First-principles data

[r²SCAN] Co₃FeY₂ in P6₃/mmc: D_calc = 7.13 g cm⁻³
[r²SCAN] IrNd₃O₇ in Pm: D_calc = 7.90 g cm⁻³